First-principles data

According to PBE0-D3(BJ)//ωB97X-D3(BJ), the pre-reaction complex of the gas-phase protolysis Ta(NH2)F4 + NH3 → Ta(NH2)2F3 + HF (singlet state) (remark: not checked against measurements) has a 298 K enthalpy referenced to the isolated reactants of -96.9 kJ/mol.
According to r²SCAN+rVV10, a gain peak (mostly the antisymmetric C-H stretch of CH3 bonded to N; the highest in wavenumber of 5 such) in the infrared difference spectrum (after less before, reacting groups only, field normal to the surface, 20 cm-1 line width) of the step Hf(NMe2)4 → Hf(NMe2)3* + NMe2* on bare (111)-oriented Al (lateral cell size 1.1 nm²) (remark: such values missed their lab check in r2SCAN+rVV10; the product may have lower forms) has a wave number (harmonic) of 3079 cm⁻¹.
According to r²SCAN, migration of Ta along a Σ3 [1-10](112) symmetric tilt grain boundary in fcc-Rh (remark: this method missed its lab check) has an energy of substitutional Ta above the most favourable Ta configuration there of 0.00 eV, an excess energy of the Ta_Rh–V_Rh defect complex over the most favorable Ta state there of 1.41 eV and a ΔE_int for Ta (interstitial or interstitialcy, relative to the most stable Ta state there) of 2.83 eV.
At the r²SCAN+rVV10 level, monoclinic (P21/c) Hf0.5Zr0.5O2 with Y on 6.25% of cation sites and H on 3.12% of anion sites (fully relaxed Hf15Zr15Y2O62H2 supercell, one special quasi-random structure) (remark: not checked against measurements) shows an isotropic aggregate bulk modulus, (KV + KR)/2 of 190 GPa and a VRH shear modulus of 94 GPa.